* a free-standing (101) film of 8 cation layers cut from polar orthorhombic (Pca21) HfO2, polar axis c, with 2 H2O taken up on each face and 1 × (H⁺ taken off on the positive face and H⁺ added on the negative face) per 36 Å² cell: r²SCAN+rVV10 (remark: not checked against measurements; sensitive to the arrangement of H; the k-mesh can miss a band edge) bulk-referenced electron affinity (positive polarization face) 2.03 eV, electron affinity (EA) based on the bulk conduction band edge, on the face with negative polarisation charge 0.57 eV
* free-standing (101) slab of tetragonal (P42/nmc) Hf0.5Zr0.5O2 with 5 cation layers, Miller indices referred to a 3.6 × 3.6 × 5.2 Å cell, alternating Hf and Zr planes, 2 H2O adsorbed per 45 Å² cell on each surface: one-shot HSE06 on r²SCAN+rVV10 orbitals and geometries (remark: not checked against measurements; it may have no barrier to the lower form; sensitive to the arrangement of H; only metastable; the k-mesh can miss a band edge) bulk-based electron affinity of the surface with the higher vacuum level 1.96 eV, electron affinity χ of the lower-E_vac face, referenced to the bulk conduction band minimum 1.54 eV